First-principles data

phonons alone in r2SCAN, at 300 K predicts that Al3PdNb2 [P63/mmc] has a mean free path of electrons at 300 K in r2SCAN of 17.5 nm.
HSE06 predicts that SnZrO4 [Cmmm] has a static dielectric constant of 18.